Simulation summary

V2Mn5Co2Ga3 (Immm), (100) surface / DFT (r2SCAN) / surface energy: 1.94 J/m²
(101)-oriented Al$_{3}$Zn$_{2}$SiAsTe$_{7}$ surface (Pm) / DFT (r2SCAN) / surface energy: 0.41 J/m²
(131)-oriented W$_{2}$TaB surface (Cmcm) / DFT-PBEsol / surface energy: 3.75 J/m²
(021)-oriented Bi$_{2}$O$_{5}$Te surface (Cm) / DFT (r2SCAN) / surface energy: 0.37 J/m²
(100)-oriented cubic TaKO$_{3}$ surface / DFT (r2SCAN) (remark: may be polar) / surface energy: 1.56 J/m²
(001)-oriented SrLi$_{2}$GeS$_{4}$ surface (I$\bar{4}$2m) / DFT (r2SCAN) / surface energy: 0.58 J/m²
(02$\bar{2}$1)-oriented PdNi$_{3}$O$_{8}$ surface (R$\bar{3}$m), NSP calculation / DFT (r2SCAN) / surface energy: 1.59 J/m²
(102)-oriented SnMgAsP surface (I2$_{1}$2$_{1}$2$_{1}$) / r2SCAN+rVV10 / surface energy: 0.85 J/m²